Crystal, Symmetry, System, Functional, Remark, Result, observed
cubic SrTiO3, Pm-3m, "neutral Sr vacancy, 35-atom cell", DFT-PBEsol, -, total spin magnetic moment of the cell 1.982 μ_B; maximum spin magnetic moment on a single atom 0.110 μ_B, -
VSiC2, P63mc, "neutral vacancy on the carbon sublattice (next to 3 Si and 1 V), supercell size: 32 atoms, reference: pure elements", DFT-PBEsol, -, formation energy 1.8 eV, -
trigonal Se, P3121, "S substituting for Se, 1 in 27", r2SCAN+D3(BJ), doubtful, lattice parameter along the a axis 4.330 Å, -
SnP, P-3m1, "(11-20) surface, 8.3 Å film", DFT (LDA), -, calculated bandgap 0.0 eV, -
SiPb, P63mc, "(10-10) slab, 7.7 Å slab", DFT-PBE, -, density of states N(E) averaged over approximately E_F ± 0.2 eV 0.128 states/eV per atom, -
rock-salt HoS, -, "(110) slab, 3.9 Å slab", DFT-PBE, -, surface energy per unit area 0.9 J/m^2, -
In2PSb, R-3m, "(11-20) slab, 4.0 Å slab", DFT-PBE, -, work function 4.7 eV, -
SrF2, -, "(110) film, about 8 Å thick, with Ba for the outermost Sr", DFT-PBE, -, IP 6.1 eV, -
CoNi2Si6, P-3m1, "(10-10) surface, 9.9 Å film", DFT-PBE, -, work function 4.8 eV, -
TiWO5, Pmn21, "(100) slab, 5.7 Å slab", revPBE, -, EA 5.0 eV, -
Ga4PN2As, Pmm2, -, DFT-PBE, -, mean bond length at the N site for 4-fold coordination 2.076 Å, -
TiWAl6, C2/m, "neutral hydrogen interstitial, supercell size: 24 atoms, reference: pure elements", revPBE, doubtful: it includes the strain energy of another functional's geometry, formation energy 0.8 eV, -
AgAuSn, I4mm, "(100) slab, 7.3 Å slab", revPBE, doubtful: it includes the strain energy of another functional's geometry, surface energy per unit area 0.7 J/m^2, -
TiPtSi2, Pmn21, -, PET-MAD-S 1.6 (machine-learned potential), without LO-TO splitting, highest Γ-point phonon frequency 376 cm-1, -
cubic AlP, -, "(110) slab, 13.5 Å slab", SCAN, doubtful: it includes the strain energy of another functional's geometry, surface energy per unit area 1.1 J/m^2, -
CaBr2, -, "slab model of the (001) surface, ~11 Å thick, outermost Ca replaced by Sr", hybrid DFT (HSE06), -, calculated minimum direct energy gap 5.088 eV, -
rock-salt CaO, Fm-3m, "(001) slab, 19.4 Å slab", rigid-ion Morse (force field), -, surface energy per unit area 0.8 J/m^2, "CaO (Fm-3m): mean surface energy 1.31 J/m² (296 K, total surface energy, heat of solution)"
Cd2Zn2S3Se, P3m1, "neutral cadmium self-interstitial, supercell size: 32 atoms, reference: pure elements", MACE-MPA-0 (machine-learned potential), -, formation energy 1.6 eV, -
GeSb2Se4, -, "arsenic-on-selenium substitution (next to 3 Sb) in a sheet, 25% As-doped, at an in-plane biaxial strain of +2.4%", hybrid DFT (HSE06), doubtful, work function 6.1 eV, -
Ta2AsP, Imm2, -, revPBE, -, density of states N(E) averaged over approximately E_F ± 0.2 eV 0.139 states/eV per atom, -
Ge3SSeTe, P3m1, "sheet, 1 layer", rev-vdW-DF2, doubtful: the gap is so narrow that the bands may be crossed or inverted, calculated bandgap 0.1 eV, -
Nb4SiGe2Sn3, Imm2, -, DFT-PBEsol, -, formation energy from the elements 0.0 eV/atom, -
GaAlNP, P3m1, "neutral phosphorus self-interstitial, 32-atom simulation cell, +0.8% equibiaxial strain parallel to (0001)", DFT-PBE, "doubtful: the moment doesn't fit the electron count, so bands are partly filled on this k-mesh", total spin magnetic moment of the cell 0.859 μ_B; maximum spin magnetic moment on a single atom 0.072 μ_B, -
ThSi2, I41/amd, "(110) slab, 5.8 Å slab", DFT (r2SCAN), -, density of states N(E) averaged over approximately E_F ± 0.2 eV 0.544 states/eV per atom, -